Task: estimate the PBE0 result for Cd2Re2O7 (Fd-3m).
Answer: m_spin(Re) 0.97 Bohr magnetons